Calculated properties

PBEsol run on rutile-type TiO2 with 1 substitutional Al on the Ti sublattice and 1 interstitial H per 8-formula-unit cell, lowest arrangement found, (110) film clamped to the lattice of SnO2, space group P1, the ideal rutile cell's axes a ≤ b, single domain at 0 K and fixed strain (remark: the same calculation in r2SCAN+rVV10 missed its lab check; the cell is polar, so this may be a frozen ferroelectric's response; undoped rutile TiO2 comes out much too soft) finished: permittivity between fields of ±1 MV/cm (normal to the film) = 58.8, polarization induced by 1 MV/cm (normal to the film, in the stiffer sense) = 4.36 μC/cm², energy density stored at 1 MV/cm (normal to the film, in the stiffer sense) = 2.09 J/cm³
PBEsol run on perovskite SrTiO3 with 2 Y substituting for Ti and 1 O vacancy per 4 formula units, lowest arrangement found, stress-free, space group Pm, pseudocubic axes a ≤ b ≤ c, single domain at 0 K and fixed strain (remark: the same calculation in r2SCAN+rVV10 missed its lab check; omits the quantum motion that keeps real SrTiO3 non-polar) finished: permittivity between fields of ±1 MV/cm (along a) = 25.3, polarization induced by 1 MV/cm (along a, in the stiffer sense) = 2.15 μC/cm², energy density stored at 1 MV/cm (along a, in the stiffer sense) = 1.07 J/cm³, polarization induced by 1 MV/cm (along a, in the softer sense) = 2.15 μC/cm², energy density stored at 1 MV/cm (along a, in the softer sense) = 1.08 J/cm³
LDA run on anatase-phase TiO2 with 2 Al substituted for Ti and 1 O atom removed in a cell of 8 formula units, lowest arrangement found, (001) film at +2% biaxial strain, space group P-1, the ideal anatase cell's axes a ≤ b, single domain at 0 K and fixed strain (remark: the same calculation in r2SCAN+rVV10 missed its lab check) finished: permittivity between fields of ±1 MV/cm (normal to the film) = 19.9, polarization induced by 1 MV/cm (normal to the film) = 1.67 μC/cm², energy density stored at 1 MV/cm (normal to the film) = 0.83 J/cm³
r2SCAN+rVV10 with PBEsol's Born charges and ε∞ run on LaAlO3 with the perovskite structure, (111) film at +2% biaxial strain, space group R-3c, pseudocubic axes a ≤ b ≤ c, single domain at 0 K and fixed strain (remark: not checked against measurements) finished: permittivity between fields of ±1 MV/cm (normal to the film) = 27.9, polarization induced by 1 MV/cm (normal to the film) = 2.38 μC/cm², energy density stored at 1 MV/cm (normal to the film) = 1.20 J/cm³
LDA run on perovskite LaScO3, (001) film at -3% biaxial strain, space group P21/m, pseudocubic axes a ≤ b, single domain at 0 K and fixed strain (remark: not checked against measurements) finished: permittivity between fields of ±1 MV/cm (normal to the film) = 34.8, polarization induced by 1 MV/cm (normal to the film) = 2.99 μC/cm², energy density stored at 1 MV/cm (normal to the film) = 1.51 J/cm³
r2SCAN+rVV10 with PBEsol's Born charges and ε∞ run on anatase TiO2 with 2 Sc for Ti and 1 O vacancy in 16 formula units, lowest arrangement found, stress-free, space group Pm, the ideal anatase cell's axes a ≤ b, single domain at 0 K and fixed strain (remark: this method missed its lab check) finished: permittivity between fields of ±1 MV/cm (along b) = 53.7, polarization induced by 1 MV/cm (along b, in the stiffer sense) = 4.55 μC/cm², energy density stored at 1 MV/cm (along b, in the stiffer sense) = 2.22 J/cm³, polarization induced by 1 MV/cm (along b, in the softer sense) = 4.79 μC/cm², energy density stored at 1 MV/cm (along b, in the softer sense) = 2.35 J/cm³
r2SCAN+rVV10 with PBEsol's Born charges and ε∞ run on rutile TiO2 with 2 Ca for Ti and 2 O vacancies in 8 formula units, lowest arrangement found, stress-free, space group Ima2, the ideal rutile cell's axes a ≤ b, single domain at 0 K and fixed strain (remark: this method missed its lab check; the rutile cell is probably only metastable; the rutile cell is partly reconstructed; undoped rutile TiO2 comes out much too soft) finished: permittivity between fields of ±1 MV/cm (along c) = 30.5, polarization induced by 1 MV/cm (along c) = 2.61 μC/cm², energy density stored at 1 MV/cm (along c) = 1.30 J/cm³
PBEsol run on perovskite (CaTiO3)_8 cell with Ti occupying 1 of the Ca positions and 1 more left vacant, lowest arrangement found, stress-free, space group Pmm2, pseudocubic axes a ≤ b ≤ c, single domain at 0 K and fixed strain (remark: the same calculation in r2SCAN+rVV10 missed its lab check; the cell is polar, so this may be a frozen ferroelectric's response; r2SCAN+rVV10 overestimates undoped CaTiO3's permittivity) finished: permittivity between fields of ±1 MV/cm (along a) = 118, polarization induced by 1 MV/cm (along a) = 10.33 μC/cm², energy density stored at 1 MV/cm (along a) = 4.30 J/cm³
PBEsol run on perovskite SrZrO3, (001) film at -3% biaxial strain, space group P21/m, pseudocubic axes a ≤ b, single domain at 0 K and fixed strain (remark: not checked against measurements) finished: permittivity between fields of ±1 MV/cm (normal to the film) = 59.1, polarization induced by 1 MV/cm (normal to the film) = 5.14 μC/cm², energy density stored at 1 MV/cm (normal to the film) = 2.49 J/cm³
LDA run on rutile TiO2 with 1 Mg_Ti and 1 V_O per 8-f.u. cell, lowest arrangement found, (110) film clamped to the lattice of IrO2, space group P1, the ideal rutile cell's axes a ≤ b, single domain at 0 K and fixed strain (remark: the same calculation in r2SCAN+rVV10 missed its lab check; functionals disagree on whether it's polar; for one orientation of the dopants; the cell is polar, so this may be a frozen ferroelectric's response; undoped rutile TiO2 comes out much too soft) finished: permittivity between fields of ±1 MV/cm (normal to the film) = 61.8, polarization induced by 1 MV/cm (normal to the film, in the stiffer sense) = 5.30 μC/cm², energy density stored at 1 MV/cm (normal to the film, in the stiffer sense) = 2.61 J/cm³
LDA run on KTaO3 with the perovskite structure, (001) film at +3% biaxial strain, space group Amm2, pseudocubic axes a ≤ b, single domain at 0 K and fixed strain (remark: the same calculation in r2SCAN+rVV10 missed its lab check; the cell is polar, so this may be a frozen ferroelectric's response; the soft mode is very sensitive to the pseudopotentials) finished: permittivity between fields of ±1 MV/cm (normal to the film) = 33.2, polarization induced by 1 MV/cm (normal to the film) = 2.85 μC/cm², energy density stored at 1 MV/cm (normal to the film) = 1.43 J/cm³
PBEsol run on anatase TiO2 with 1 Zn for Ti and 2 interstitial H in 8 formula units, lowest arrangement found, stress-free, space group P1, the ideal anatase cell's axes a ≤ b, single domain at 0 K and fixed strain (remark: the same calculation in r2SCAN+rVV10 missed its lab check) finished: permittivity between fields of ±1 MV/cm (along a) = 64.4, polarization induced by 1 MV/cm (along a, in the stiffer sense) = 5.55 μC/cm², energy density stored at 1 MV/cm (along a, in the stiffer sense) = 2.62 J/cm³, polarization induced by 1 MV/cm (along a, in the softer sense) = 5.67 μC/cm², energy density stored at 1 MV/cm (along a, in the softer sense) = 2.68 J/cm³
LDA run on perovskite SrTiO3:Ba (3 Ba_Sr per 4 f.u.), lowest arrangement found, (001) film at -1% biaxial strain, space group P4mm, pseudocubic axes a ≤ b, single domain at 0 K and fixed strain (remark: the same calculation in r2SCAN+rVV10 missed its lab check; functionals give different space groups; for one orientation of the dopants; the cell is polar, so this may be a frozen ferroelectric's response; omits the quantum motion that keeps real SrTiO3 non-polar) finished: permittivity between fields of ±1 MV/cm (normal to the film) = 46.9, polarization induced by 1 MV/cm (normal to the film, in the stiffer sense) = 3.51 μC/cm², energy density stored at 1 MV/cm (normal to the film, in the stiffer sense) = 1.68 J/cm³
r2SCAN+rVV10 with PBEsol's Born charges and ε∞ run on a (001) superlattice of perovskite SrTiO3 and BaZrO3, 1 and 1 cation planes in turn, stress-free, space group Pc, pseudocubic axes a ≤ b, single domain at 0 K and fixed strain (remark: this method missed its lab check; the cell is polar, so this may be a frozen ferroelectric's response; omits the quantum motion that keeps real SrTiO3 non-polar) finished: permittivity between fields of ±1 MV/cm (normal to the layers) = 49.5, polarization induced by 1 MV/cm (normal to the layers, in the stiffer sense) = 4.18 μC/cm², energy density stored at 1 MV/cm (normal to the layers, in the stiffer sense) = 2.05 J/cm³, polarization induced by 1 MV/cm (normal to the layers, in the softer sense) = 4.40 μC/cm², energy density stored at 1 MV/cm (normal to the layers, in the softer sense) = 2.21 J/cm³
PBEsol run on rutile TiO2, (100) film strained 50% of the way to the lattice of WO2, space group C2, the ideal rutile cell's axes, single domain at 0 K and fixed strain (remark: the same calculation in r2SCAN+rVV10 missed its lab check; undoped rutile TiO2 comes out much too soft) finished: permittivity between fields of ±1 MV/cm (normal to the film) = 194, polarization induced by 1 MV/cm (normal to the film) = 17.06 μC/cm², energy density stored at 1 MV/cm (normal to the film) = 9.78 J/cm³
r2SCAN+rVV10 with PBEsol's Born charges and ε∞ run on TiO2 in the rutile structure with Ti partially replaced by La and Sb (1 and 1, respectively, in 8 formula units), lowest arrangement found, stress-free, space group C2, the ideal rutile cell's axes a ≤ b, single domain at 0 K and fixed strain (remark: this method missed its lab check; the rutile cell is partly reconstructed; functionals give different forms of the rutile cell; the cell is polar, so this may be a frozen ferroelectric's response; undoped rutile TiO2 comes out much too soft) finished: permittivity between fields of ±1 MV/cm (along c) = 51.5, polarization induced by 1 MV/cm (along c) = 4.47 μC/cm², energy density stored at 1 MV/cm (along c) = 2.23 J/cm³
r2SCAN+rVV10 with PBEsol's Born charges and ε∞ run on cell of 16 MgO formula units in the NaCl structure with 2 Be substituting for Mg, one quasi-random cell, (001) film at +1% biaxial strain, space group P1, pseudocubic axes a ≤ b, single domain at 0 K and fixed strain (remark: not checked against measurements; r2SCAN+rVV10 misses the rise in permittivity seen in real (Be,Mg)O films) finished: permittivity between fields of ±1 MV/cm (normal to the film) = 8.83, polarization induced by 1 MV/cm (normal to the film, in the stiffer sense) = 0.69 μC/cm², energy density stored at 1 MV/cm (normal to the film, in the stiffer sense) = 0.34 J/cm³
r2SCAN+rVV10 with PBEsol's Born charges and ε∞ run on a (110) superlattice of rock-salt MgO and BeO, 5 and 1 cation planes in turn, stress-free, space group Pm, pseudocubic axes a ≤ b, single domain at 0 K and fixed strain (remark: not checked against measurements; r2SCAN+rVV10 misses the rise in permittivity seen in real (Be,Mg)O films) finished: permittivity between fields of ±1 MV/cm (normal to the layers) = 8.69, polarization induced by 1 MV/cm (normal to the layers) = 0.68 μC/cm², energy density stored at 1 MV/cm (normal to the layers) = 0.34 J/cm³
LDA run on (111) superlattice composed of the perovskites SrTiO3 and SrSnO3, 1 and 1 cation planes in turn, stress-free, space group P21/c, pseudocubic axes a ≤ b ≤ c, single domain at 0 K and fixed strain (remark: the same calculation in r2SCAN+rVV10 missed its lab check; omits the quantum motion that keeps real SrTiO3 non-polar) finished: permittivity between fields of ±1 MV/cm (normal to the layers) = 26.6, polarization induced by 1 MV/cm (normal to the layers) = 2.27 μC/cm², energy density stored at 1 MV/cm (normal to the layers) = 1.13 J/cm³
r2SCAN+rVV10 with PBEsol's Born charges and ε∞ run on rock-salt MgO with 2 Be for Mg in 16 formula units, one quasi-random cell, (111) film clamped to the lattice of NbN, space group P1, pseudocubic axes a ≤ b ≤ c, single domain at 0 K and fixed strain (remark: not checked against measurements; r2SCAN+rVV10 misses the rise in permittivity seen in real (Be,Mg)O films) finished: permittivity between fields of ±1 MV/cm (normal to the film) = 12.2, polarization induced by 1 MV/cm (normal to the film, in the stiffer sense) = 0.99 μC/cm², energy density stored at 1 MV/cm (normal to the film, in the stiffer sense) = 0.49 J/cm³
LDA run on perovskite SrTiO3:Ba (3 Ba_Sr per 4 f.u.), lowest arrangement found, (001) film clamped to the lattice of SrVO3, space group P4mm, pseudocubic axes a ≤ b, single domain at 0 K and fixed strain (remark: the same calculation in r2SCAN+rVV10 missed its lab check; functionals give different forms of the perovskite cell; for one orientation of the dopants; the cell is polar, so this may be a frozen ferroelectric's response; omits the quantum motion that keeps real SrTiO3 non-polar) finished: permittivity between fields of ±1 MV/cm (normal to the film) = 20.7, polarization induced by 1 MV/cm (normal to the film, in the stiffer sense) = 1.72 μC/cm², energy density stored at 1 MV/cm (normal to the film, in the stiffer sense) = 0.85 J/cm³
LDA run on anatase polymorph of TiO2 with 1 Nd and 1 Ta incorporated substitutionally at Ti sites for every 8 formula units, lowest arrangement found, stress-free, space group P1, the ideal anatase cell's axes a ≤ b, single domain at 0 K and fixed strain (remark: the same calculation in r2SCAN+rVV10 missed its lab check; the cell is polar, so this may be a frozen ferroelectric's response) finished: permittivity between fields of ±1 MV/cm (along a) = 41.2, polarization induced by 1 MV/cm (along a, in the stiffer sense) = 3.45 μC/cm², energy density stored at 1 MV/cm (along a, in the stiffer sense) = 1.71 J/cm³, polarization induced by 1 MV/cm (along a, in the softer sense) = 3.66 μC/cm², energy density stored at 1 MV/cm (along a, in the softer sense) = 1.84 J/cm³
PBEsol run on rutile TiO2 with 2 Dy for Ti and 1 O vacancy in 16 formula units, lowest arrangement found, stress-free, space group P1, the ideal rutile cell's axes a ≤ b, single domain at 0 K and fixed strain (remark: the same calculation in r2SCAN+rVV10 missed its lab check; the rutile cell is partly reconstructed; the rutile cell can't hold a distortion that may lower it; the field probably drives it into or near another form; the cell is polar, so this may be a frozen ferroelectric's response; undoped rutile TiO2 comes out much too soft) finished: permittivity between fields of ±1 MV/cm (along c) = 207, polarization induced by 1 MV/cm (along c, in the stiffer sense) = 9.93 μC/cm², energy density stored at 1 MV/cm (along c, in the stiffer sense) = 4.78 J/cm³, polarization induced by 1 MV/cm (along c, in the softer sense) = 26.48 μC/cm², energy density stored at 1 MV/cm (along c, in the softer sense) = 13.27 J/cm³
PBEsol run on (Y, Nb) co-doped SrHfO3 perovskite (1 Y and 1 Nb on Hf sites per 8 f.u.), lowest arrangement found, stress-free, space group P-1, pseudocubic axes a ≤ b ≤ c, single domain at 0 K and fixed strain (remark: not checked against measurements) finished: permittivity between fields of ±1 MV/cm (along a) = 49.7, polarization induced by 1 MV/cm (along a) = 4.31 μC/cm², energy density stored at 1 MV/cm (along a) = 2.11 J/cm³
PBEsol run on anatase TiO2, (112) film at +3% biaxial strain, space group C2/c, the ideal anatase cell's axes a ≤ b, single domain at 0 K and fixed strain (remark: the same calculation in r2SCAN+rVV10 missed its lab check) finished: permittivity between fields of ±1 MV/cm (normal to the film) = 53.8, polarization induced by 1 MV/cm (normal to the film) = 4.67 μC/cm², energy density stored at 1 MV/cm (normal to the film) = 2.33 J/cm³
r2SCAN+rVV10 with PBEsol's Born charges and ε∞ run on anatase TiO2 co-doped with 2 Al on Ti and 2 Cl on O sites per 8 formula units, lowest arrangement found, stress-free, space group P-1, the ideal anatase cell's axes a ≤ b, single domain at 0 K and fixed strain (remark: this method missed its lab check) finished: permittivity between fields of ±1 MV/cm (along a) = 20.6, polarization induced by 1 MV/cm (along a) = 1.74 μC/cm², energy density stored at 1 MV/cm (along a) = 0.87 J/cm³
r2SCAN+rVV10 with PBEsol's Born charges and ε∞ run on rutile-type TiO2 with 1 substitutional Dy on the Ti sublattice and 1 interstitial H per 8-formula-unit cell, lowest arrangement found, stress-free, space group P1, the ideal rutile cell's axes a ≤ b, single domain at 0 K and fixed strain (remark: this method missed its lab check; the cell is polar, so this may be a frozen ferroelectric's response; undoped rutile TiO2 comes out much too soft) finished: permittivity between fields of ±1 MV/cm (along c) = 71.5, polarization induced by 1 MV/cm (along c, in the stiffer sense) = 6.09 μC/cm², energy density stored at 1 MV/cm (along c, in the stiffer sense) = 3.01 J/cm³, polarization induced by 1 MV/cm (along c, in the softer sense) = 6.38 μC/cm², energy density stored at 1 MV/cm (along c, in the softer sense) = 3.21 J/cm³
r2SCAN+rVV10 with PBEsol's Born charges and ε∞ run on BaZrO3 with the perovskite structure, (110) film at +2% biaxial strain, space group Ibam, pseudocubic axes a ≤ b, single domain at 0 K and fixed strain (remark: not checked against measurements) finished: permittivity between fields of ±1 MV/cm (normal to the film) = 45.0, polarization induced by 1 MV/cm (normal to the film) = 3.90 μC/cm², energy density stored at 1 MV/cm (normal to the film) = 1.92 J/cm³
LDA run on perovskite cell of 4 SrTiO3 units with co-substitution of 1 Ti by In and 1 O by F, lowest arrangement found, stress-free, space group P1, pseudocubic axes a ≤ b ≤ c, single domain at 0 K and fixed strain (remark: the same calculation in r2SCAN+rVV10 missed its lab check; the cell is polar, so this may be a frozen ferroelectric's response; omits the quantum motion that keeps real SrTiO3 non-polar) finished: permittivity between fields of ±1 MV/cm (along a) = 80.3, polarization induced by 1 MV/cm (along a, in the stiffer sense) = 6.57 μC/cm², energy density stored at 1 MV/cm (along a, in the stiffer sense) = 3.08 J/cm³, polarization induced by 1 MV/cm (along a, in the softer sense) = 7.48 μC/cm², energy density stored at 1 MV/cm (along a, in the softer sense) = 3.65 J/cm³
LDA run on (Mg, Nb) co-doped SrTiO3 perovskite (1 Mg and 2 Nb on Ti sites per 4 f.u.), lowest arrangement found, stress-free, space group P1, pseudocubic axes a ≤ b ≤ c, single domain at 0 K and fixed strain (remark: the same calculation in r2SCAN+rVV10 missed its lab check; functionals disagree on how polar it is; the cell is polar, so this may be a frozen ferroelectric's response; omits the quantum motion that keeps real SrTiO3 non-polar) finished: permittivity between fields of ±1 MV/cm (along a) = 116, polarization induced by 1 MV/cm (along a, in the stiffer sense) = 10.03 μC/cm², energy density stored at 1 MV/cm (along a, in the stiffer sense) = 3.79 J/cm³, polarization induced by 1 MV/cm (along a, in the softer sense) = 10.32 μC/cm², energy density stored at 1 MV/cm (along a, in the softer sense) = 4.00 J/cm³
LDA run on superlattice of alternating rutile TiO2 and SiO2 layers in the (001) orientation, 3 and 1 cation planes in turn, stress-free, space group Amm2, the ideal rutile cell's axes a ≤ b, single domain at 0 K and fixed strain (remark: the same calculation in r2SCAN+rVV10 missed its lab check; the cell is polar, so this may be a frozen ferroelectric's response; undoped rutile TiO2 comes out much too soft) finished: permittivity between fields of ±1 MV/cm (normal to the layers) = 83.2, polarization induced by 1 MV/cm (normal to the layers) = 7.27 μC/cm², energy density stored at 1 MV/cm (normal to the layers) = 3.58 J/cm³
r2SCAN+rVV10 with PBEsol's Born charges and ε∞ run on rutile TiO2 with 5 Hf for Ti in 8 formula units, one quasi-random cell, stress-free, space group Imm2, the ideal rutile cell's axes a ≤ b, single domain at 0 K and fixed strain (remark: this method missed its lab check; the cell is polar, so this may be a frozen ferroelectric's response; undoped rutile TiO2 comes out much too soft) finished: permittivity between fields of ±1 MV/cm (along c) = 49.0, polarization induced by 1 MV/cm (along c) = 4.25 μC/cm², energy density stored at 1 MV/cm (along c) = 2.11 J/cm³